Calculated properties

With vdW-DF-cx, we obtain for a Pb-on-Ag substitution (Pb$_\text{Ag}$) in monoclinic Ag$_2$Pd$_5$ (space group C2/c) (doped with 25% lead) a density of states within about 0.4 eV of the Fermi energy of 1.039 states/eV per atom.
Calculations on Zr substituting for Nb (8-fold site) in Nb6Si5 (space group C2/c) (1 in 24) with OFR2 yield a density of states within about 0.4 eV of the Fermi energy of 0.528 states/eV per atom.